First-principles data

## monoclinic Nd₂Te₄O₁₁ (C2/c)
r2SCAN results
r2SCAN-BTE κl ∥ a at 300 K: 2.57 W/mK
lattice thermal conductivity along the b axis at 300 K (BTE, r2SCAN): 2.02 W/mK
lattice thermal conductivity along the c axis at 300 K (BTE, r2SCAN): 1.96 W/mK
phonon mean free path at 50% cumulative lattice thermal conductivity at 300 K (BTE, r2SCAN): 29.7 nm
direction-averaged phonon thermal conductivity of the isotopically pure crystal at 300 K from the Boltzmann transport equation with r2SCAN: 2.04 W/mK
four-phonon contribution to the total scattering rate of heat-carrying phonons at 300 K (BTE, r2SCAN): 11.1 %

## Na4NiSb2O8 (P21/c)
r²SCAN+U results
modulus of rigidity: 13 GPa
Young's modulus E: 34 GPa